formula  symmetry  system  method  remark  result
Th2Al2C3  Pnnm  (010) surface, 5.8 Å film  r2SCAN  -  IP 3.2 eV
Hf5Pt3  P63/mcm  neutral hafnium vacancy (V_Hf) (8-fold site), 32-atom cell, Pt-rich  r2SCAN  -  defect formation energy -0.6 eV
CsI2Br (cesium bromodiiodide)  Pnma  (001)-oriented surface, 9.7 Å film  HSEsol  -  computed min. direct gap 2.922 eV
MoPt3Pd3  P63/m  (0001)-oriented surface, 6.7 Å film  PBEsol  -  surface energy 2.0 J m⁻²
Pb3SSe2  P21/m  (100)-oriented surface, 14.8 Å film  r2SCAN  -  surface energy 0.4 J m⁻²
RuAl2  Fddd  strontium substitutional on ruthenium (Sr_Ru), 1 in 8  r2SCAN  doubtful  total magnetic moment per cell 0.224 μ_B; highest spin moment of any atom 0.022 μ_B
Nb2Mn3Ge  R-3m  tantalum substitutional on niobium (Ta_Nb), 12.5% Ta  PBEsol  -  DOS within ~0.4 eV of E_F 1.046 states/eV per atom; near-E_F spin polarization 43.44 %; total magnetic moment per cell 11.16 μ_B; highest spin moment of any atom 1.073 μ_B
YInI6  -  neutral iodine vacancy (V_I) in a sheet, 32-atom cell  r2SCAN+D3(BJ)  doubtful  computed width of the largest electronic gap close to E_F 1.480 eV